DFT results

The (01-12) surface of Sc3Ti4WN8 in R-3m (sites: 2) was studied in RPA, on RPBE's structures, where its RPA adsorption energy of CO equals -1.31 eV.